First-principles data

Ti4Pt5Zn (space group P4/mmm)
functional: r²SCAN
Drude plasma frequency: 4.50 eV
Fermi-surface rms average of vF: 5.10 ×10⁵ m/s
figure of merit ρ0λ: 13.1 ×10⁻¹⁶ Ω m²
lowest Drude plasma frequency: 3.67 eV
ħω_p (max): 4.86 eV
ρ0λ along the best axis: 11.1 ×10⁻¹⁶ Ω m²

PdSrP (space group P63/mmc)
functional: r²SCAN
Drude plasma frequency: 4.80 eV
Fermi-surface rms average of vF: 6.44 ×10⁵ m/s
figure of merit ρ0λ: 16.9 ×10⁻¹⁶ Ω m²
lowest Drude plasma frequency: 0.87 eV
ħω_p (max): 5.85 eV
ρ0λ along the best axis: 11.6 ×10⁻¹⁶ Ω m²

TlCdPr (space group P63/mmc)
functional: r²SCAN
Drude plasma frequency: 3.43 eV
Fermi-surface rms average of vF: 5.00 ×10⁵ m/s
figure of merit ρ0λ: 22.9 ×10⁻¹⁶ Ω m²
lowest Drude plasma frequency: 3.39 eV
ħω_p (max): 3.45 eV
ρ0λ along the best axis: 20.2 ×10⁻¹⁶ Ω m²

InPtBa2 (space group Amm2)
functional: r²SCAN
Drude plasma frequency: 3.06 eV
Fermi-surface rms average of vF: 3.78 ×10⁵ m/s
figure of merit ρ0λ: 22.1 ×10⁻¹⁶ Ω m²
lowest Drude plasma frequency: 1.68 eV
ħω_p (max): 3.82 eV
ρ0λ along the best axis: 15.9 ×10⁻¹⁶ Ω m²

SrRh2Ga2 (space group I4/mmm)
functional: r²SCAN
Drude plasma frequency: 2.53 eV
Fermi-surface rms average of vF: 4.33 ×10⁵ m/s
figure of merit ρ0λ: 37.3 ×10⁻¹⁶ Ω m²
lowest Drude plasma frequency: 2.50 eV
ħω_p (max): 2.58 eV
ρ0λ along the best axis: 33.0 ×10⁻¹⁶ Ω m²

Al10Fe2Hf (space group Cmcm)
functional: r²SCAN
Drude plasma frequency: 1.79 eV
Fermi-surface rms average of vF: 2.81 ×10⁵ m/s
figure of merit ρ0λ: 46.8 ×10⁻¹⁶ Ω m²
lowest Drude plasma frequency: 1.72 eV
ħω_p (max): 1.85 eV
ρ0λ along the best axis: 45.1 ×10⁻¹⁶ Ω m²

CaY2Si6 (space group P6/mmm)
functional: r²SCAN
Drude plasma frequency: 5.95 eV
Fermi-surface rms average of vF: 7.24 ×10⁵ m/s
figure of merit ρ0λ: 10.5 ×10⁻¹⁶ Ω m²
lowest Drude plasma frequency: 4.23 eV
ħω_p (max): 6.65 eV
ρ0λ along the best axis: 8.59 ×10⁻¹⁶ Ω m²

GaAuV6 (space group C2/m)
functional: r²SCAN
Drude plasma frequency: 2.87 eV
Fermi-surface rms average of vF: 2.42 ×10⁵ m/s
figure of merit ρ0λ: 15.8 ×10⁻¹⁶ Ω m²
lowest Drude plasma frequency: 2.41 eV
ħω_p (max): 3.36 eV
ρ0λ along the best axis: 11.8 ×10⁻¹⁶ Ω m²

GaVTiC (space group P-6m2)
functional: r²SCAN
Drude plasma frequency: 2.93 eV
Fermi-surface rms average of vF: 2.95 ×10⁵ m/s
figure of merit ρ0λ: 19.6 ×10⁻¹⁶ Ω m²
lowest Drude plasma frequency: 2.29 eV
ħω_p (max): 3.21 eV
ρ0λ along the best axis: 17.9 ×10⁻¹⁶ Ω m²

Ga2La4P (space group C2/m)
functional: r²SCAN
Drude plasma frequency: 2.10 eV
Fermi-surface rms average of vF: 2.55 ×10⁵ m/s
figure of merit ρ0λ: 31.3 ×10⁻¹⁶ Ω m²
lowest Drude plasma frequency: 1.79 eV
ħω_p (max): 2.34 eV
ρ0λ along the best axis: 26.5 ×10⁻¹⁶ Ω m²

AuCoTa2 (space group P4mm)
functional: r²SCAN
Drude plasma frequency: 2.97 eV
Fermi-surface rms average of vF: 3.81 ×10⁵ m/s
figure of merit ρ0λ: 22.0 ×10⁻¹⁶ Ω m²
lowest Drude plasma frequency: 1.71 eV
ħω_p (max): 3.43 eV
ρ0λ along the best axis: 16.8 ×10⁻¹⁶ Ω m²

GaZnCu4TiSc (space group P4/mmm)
functional: r²SCAN
Drude plasma frequency: 4.20 eV
Fermi-surface rms average of vF: 4.84 ×10⁵ m/s
figure of merit ρ0λ: 14.6 ×10⁻¹⁶ Ω m²
lowest Drude plasma frequency: 4.16 eV
ħω_p (max): 4.21 eV
ρ0λ along the best axis: 14.4 ×10⁻¹⁶ Ω m²